## MnCo2Se6 (space group C2/m), sheet, 1 layer
HSE06 results
calculated VBM–CBM gap: 0.0 eV

## hafnium palladium silicide HfPdSi (space group P21/m), (010) surface, film 3.9 angstroms in thickness
HSE06 results
calculated VBM–CBM gap: 0.5 eV

## Cd6S5O (space group R3)
HSE06 results
calculated VBM–CBM gap: 1.7 eV

## Ag6AsPSe8 (space group Pm)
TASK results
calculated VBM–CBM gap: 0.9 eV

## SbGaTe3 (space group P21/m), free-standing 2D crystal, layer number N = 1
r2SCAN results
calculated VBM–CBM gap: 0.4 eV

## BaBi2O6 (space group P-31m), (11-20) surface, 8.4 Å film
PBEsol results
calculated VBM–CBM gap: 1.0 eV
experimental value: bulk BaBi2O6 (P-31m): optical gap 1.93 eV (diffuse reflectance)

## ordered Ba0.5Sr0.5LaNiO4 (space group Amm2)
r2SCAN results
calculated VBM–CBM gap: 0.0 eV

## ZrSeTe (space group C2/m), sheet, 1 layer
LDA results
calculated VBM–CBM gap: 0.0 eV

## titanium cobalt germanide TiCo4Ge6 (space group I-42m)
LDA results
calculated VBM–CBM gap: 0.0 eV

## manganese cobalt silicide Mn3Co3Si2 (space group R3m), (11-20) surface, film 5.9 angstroms in thickness
HSE06 results
calculated VBM–CBM gap: 0.0 eV

## Ca-Ir-Cu compound Ca4IrCu (space group C2/c)
HSE06 results
calculated VBM–CBM gap: 0.0 eV

## InGa4AsSb4 (space group Cm), (010) surface, 4.3 Å film
HISS results
calculated VBM–CBM gap: 1.8 eV

## strontium calcium mercury arsenide SrCaHgAs2 (space group Cmc21), (110) surface, film 12.7 angstroms in thickness
HSE12s results
calculated VBM–CBM gap: 1.1 eV

## La2OS2, film with its surfaces parallel to the (010) planes, film thickness ~8 Å, plane indexed on the ordered lattice, Te replacing the outermost S atoms
HISS results
calculated VBM–CBM gap: 1.6 eV

## niobium titanium carbide Nb5TiC6 (space group C2/m), (010) surface, film 9.4 angstroms in thickness
PBEsol results
calculated VBM–CBM gap: 0.0 eV

## lanthanum palladium platinum silicide La4PdPt3Si4 (space group C2)
BEEF-vdW results
calculated VBM–CBM gap: 0.0 eV

## P2Se3 (space group P21/c)
HSE06+D3 results
calculated VBM–CBM gap: 2.8 eV

## bismuth gallium oxide BiGaO3 (space group P21/c)
vdW-DF-C09 results
calculated VBM–CBM gap: 2.9 eV

## Rh-Ni compound Rh3Ni (space group Pmmm), (110) surface, film 8.6 angstroms in thickness
HSE06 results
calculated VBM–CBM gap: 0.0 eV

## La-Y-Ir-Ga compound LaYIrGa (space group Amm2), (010) surface, film 4.2 angstroms in thickness
HISS results
calculated VBM–CBM gap: 0.0 eV

## GaB2As2Sb(100) surface (space group Imm2), film 3.5 angstroms in thickness
r2SCAN results
calculated VBM–CBM gap: 1.4 eV

## Ti-V-Mo compound Ti2VMo2, film with its surfaces parallel to the (0001) planes, film thickness ~14 Å, plane indexed on the ordered lattice, Hf replacing the outermost Ti atoms
HSE06 results
calculated VBM–CBM gap: 0.0 eV

## tantalum tungsten boride Ta2WB2, film with its surfaces parallel to the (100) planes, around 12 Å in thickness, indices relative to the ordered structure's axes
HSE06 results
calculated VBM–CBM gap: 0.0 eV

## Sc2RuIr, (110) film, about 9 Å thick
HSE06 results
calculated VBM–CBM gap: 0.0 eV